## otherwise H-covered 4H-SiC(000-1), reaction C2H2(g) → C2H2* (addition to dangling bonds; one C atom bonds to the bare site) at a bare C atom, a neighbouring C bears H, 0.98 nm² cell
r2SCAN+rVV10 results
TS distance between the two C atoms that become bonded: 2.35 angstrom
lower bound on the imaginary frequency of the transition state: 316 1/cm